DFT results

crystal	system	theory	Bi IAO atomic charge [e]	intrinsic atomic orbital charge on the acetylacetonate ligand [e]	net IAO charge on coordinated hydroxide [e]	mean IAO charge of the aqua ligands [e]	max q_IAO(H) [e]
aqueous species Bi(C5H7O2)(OH)(H2O)2⁺	roughly square pyramidal, singlet, ligand bound by 2 carbonyl O; ligand, in any protonation state: acetylacetonate	ωB97M-V/SMD//B3LYP-D4 with no outer waters	1.78	-0.46	-0.55	0.12	0.430